Computed values

Task: estimate the DFT-r2SCAN result for Na$_2$O$_2$ (sodium oxide) in P$\bar{6}$2m, #189.
Answer: shear modulus μ 35 GPa and tensile modulus 87 GPa

Q: What does DFT-r2SCAN give for Ca$_5$Pb$_3$Zr$_8$O$_{24}$ (calcium lead zirconium oxide) in R3, #146?
A: The shear modulus μ is 72 GPa and the tensile modulus is 186 GPa.

Task: estimate the DFT-r2SCAN result for CaY5P2S4 in P-3m1.
Answer: shear modulus μ 58 GPa and tensile modulus 142 GPa

Q: What does DFT-r2SCAN give for kesterite Cu$_2$GeS$_4$Zn?
A: The shear modulus μ is 38 GPa and the tensile modulus is 98 GPa.

Q: What does DFT-r2SCAN give for YGeSi in Cmcm?
A: The shear modulus μ is 54 GPa and the tensile modulus is 132 GPa.

Task: estimate the DFT-r2SCAN result for Ba$_2$CaAl$_2$O$_6$ (barium calcium aluminum oxide) in R$\bar{3}$m, #166.
Answer: shear modulus μ 57 GPa and tensile modulus 144 GPa

Task: estimate the r²SCAN+rVV10 result for Ag5TlSe in P4/nmm.
Answer: shear modulus μ 13 GPa and tensile modulus 37 GPa

Task: estimate the DFT-r2SCAN result for Ti$_9$Ge$_7$ (titanium germanide) in I$\bar{4}$2m, #121.
Answer: shear modulus μ 58 GPa and tensile modulus 154 GPa